## tetragonal SrMg30NiO32 [P4/mmm, #123]
r2SCAN+U results
density ρ: 3.76 g/cm^3
energy relative to competing phases: 43 meV atom⁻¹

## tetragonal CdBeS2 [I-42d, #122]
r2SCAN+rVV10 results
density ρ: 4.09 g/cm^3
energy relative to competing phases: 29 meV atom⁻¹
energy of cohesion: 3.82 eV per atom

## tetragonal Ca2NiN2 [I4/mmm, #139]
r2SCAN meta-GGA results
density ρ: 3.63 g/cm^3
energy relative to competing phases: -55 meV atom⁻¹
energy of cohesion: 4.53 eV per atom

## monoclinic W4B3 [C2/m, #12]
r2SCAN meta-GGA results
density ρ: 15.84 g/cm^3
energy relative to competing phases: 106 meV atom⁻¹
energy of cohesion: 7.43 eV per atom
electronic density of states at the Fermi level N(EF): 0.45 per eV per atom

## rhombohedral LiCuO2 [R-3m, #166]
r2SCAN+U results
density ρ: 4.97 g/cm^3

## trigonal AsP [P3m1, #156]
r2SCAN meta-GGA results
density ρ: 3.48 g/cm^3
energy of cohesion: 3.07 eV per atom

## trigonal Bi2Ga2Te5 [P-3m1, #164]
rev-vdW-DF2 results
density ρ: 6.63 g/cm^3
energy relative to competing phases: 18 meV atom⁻¹

## hexagonal V4CAs3 [P6_3/mmc, #194]
r2SCAN meta-GGA results
density ρ: 6.86 g/cm^3
energy relative to competing phases: 77 meV atom⁻¹
energy of cohesion: 4.93 eV per atom
electronic density of states at the Fermi level N(EF): 0.40 per eV per atom

## orthorhombic Ca2PbZr3O9 [Pnma, #62]
r2SCAN meta-GGA results
density ρ: 5.85 g/cm^3
energy of cohesion: 6.59 eV per atom

## trigonal Ag5Au5Ga2Al33N35 [P3m1, #156]
r2SCAN meta-GGA results
density ρ: 5.53 g/cm^3
energy relative to competing phases: 31 meV atom⁻¹
energy of cohesion: 5.40 eV per atom
electronic density of states at the Fermi level N(EF): 0.04 per eV per atom

## Mg4VO5 [I4/m]
r2SCAN+U results
density ρ: 3.99 g/cm^3
energy relative to competing phases: 12 meV atom⁻¹

## monoclinic Zn3(PO4)2 [P2_1/c, #14]
r2SCAN meta-GGA results
density ρ: 4.40 g/cm^3
energy relative to competing phases: 17 meV atom⁻¹
experiment: Zn3(PO4)2 (monoclinic): density 4 g/cm³ (288 K)

## orthorhombic PrRe4Si2 [Cmmm, #65]
r2SCAN meta-GGA results
density ρ: 12.99 g/cm^3
energy relative to competing phases: 10 meV atom⁻¹
electronic density of states at the Fermi level N(EF): 0.60 per eV per atom

## rhombohedral AlGeSe [R-3m, #166]
r2SCAN+D4 results
density ρ: 4.07 g/cm^3
energy relative to competing phases: 12 meV atom⁻¹

## monoclinic Mg2Si5N8 [Cc, #9]
r2SCAN meta-GGA results
density ρ: 2.97 g/cm^3
energy relative to competing phases: 56 meV atom⁻¹
energy of cohesion: 5.61 eV per atom

## cubic HfPdGe [F-43m, #216]
r2SCAN meta-GGA results
density ρ: 10.46 g/cm^3
energy relative to competing phases: 82 meV atom⁻¹
energy of cohesion: 5.56 eV per atom

## tetragonal CdP2 [I4_122, #98]
r2SCAN+rVV10 results
density ρ: 4.39 g/cm^3
energy relative to competing phases: 10 meV atom⁻¹
energy of cohesion: 2.98 eV per atom
experiment: CdP2 (tetragonal): density 4.19 g/cm³

## rhombohedral Dy4HfMo3O14 [R-3, #148]
r2SCAN+U results
density ρ: 8.09 g/cm^3
energy relative to competing phases: 11 meV atom⁻¹

## monoclinic ZrSn2O6 [C2/m, #12]
r2SCAN meta-GGA results
density ρ: 5.97 g/cm^3
energy relative to competing phases: 97 meV atom⁻¹
energy of cohesion: 5.65 eV per atom

## trigonal CuReO4 [P3_121, #152]
r2SCAN+U results
density ρ: 5.14 g/cm^3
energy relative to competing phases: 19 meV atom⁻¹
experiment: CuReO4 (phase not stated): density 5.7 g/cm³

## ZnB2Se4 [I-4]
DFT (PBEsol) results
density ρ: 5.25 g/cm^3
energy relative to competing phases: 34 meV atom⁻¹

## beta-HfB2O5
r2SCAN meta-GGA results
density ρ: 6.85 g/cm^3
energy relative to competing phases: -24 meV atom⁻¹
energy of cohesion: 7.16 eV per atom

## Li2AuTaTe4 [C2/m]
r2SCAN meta-GGA results
density ρ: 7.49 g/cm^3
energy relative to competing phases: 207 meV atom⁻¹
energy of cohesion: 3.39 eV per atom
electronic density of states at the Fermi level N(EF): 0.33 per eV per atom

## In8PbSn2 [I4/mmm]
r2SCAN meta-GGA results
density ρ: 7.62 g/cm^3
energy of cohesion: 2.55 eV per atom
electronic density of states at the Fermi level N(EF): 0.46 per eV per atom

## Ra8Hg4Sn3Bi [Pm-3m]
r2SCAN meta-GGA results
density ρ: 8.02 g/cm^3
energy relative to competing phases: 14 meV atom⁻¹
energy of cohesion: 2.28 eV per atom
electronic density of states at the Fermi level N(EF): 0.45 per eV per atom

## cubic SmAu2Sn [Fm-3m, #225]
r2SCAN meta-GGA results
density ρ: 12.46 g/cm^3
electronic density of states at the Fermi level N(EF): 0.311 per eV per atom

## monoclinic Ag2ZnSiO4 [Pc, #7]
r2SCAN meta-GGA results
density ρ: 5.97 g/cm^3
energy relative to competing phases: 15 meV atom⁻¹
energy of cohesion: 4.51 eV per atom

## Hf2Ni4Cu [C2/m]
r2SCAN meta-GGA results
density ρ: 11.63 g/cm^3
energy relative to competing phases: 104 meV atom⁻¹
energy of cohesion: 5.38 eV per atom
electronic density of states at the Fermi level N(EF): 0.45 per eV per atom

## cubic Rb6CaF8 [Fm-3m, #225]
r2SCAN meta-GGA results
density ρ: 3.40 g/cm^3
energy relative to competing phases: 16 meV atom⁻¹
energy of cohesion: 4.04 eV per atom

## tetragonal Ti4VN5 [I4/m, #87]
r2SCAN meta-GGA results
density ρ: 5.51 g/cm^3
energy of cohesion: 6.55 eV per atom
electronic density of states at the Fermi level N(EF): 0.267 per eV per atom

## tetragonal TiSiAs [P4/nmm, #129]
r2SCAN meta-GGA results
density ρ: 5.32 g/cm^3
energy relative to competing phases: 50 meV atom⁻¹
energy of cohesion: 4.73 eV per atom
electronic density of states at the Fermi level N(EF): 0.35 per eV per atom

## rhombohedral ScMoC2 [R-3m, #166]
DFT (PBEsol) results
density ρ: 6.32 g/cm^3
energy relative to competing phases: 19 meV atom⁻¹
electronic density of states at the Fermi level N(EF): 0.43 per eV per atom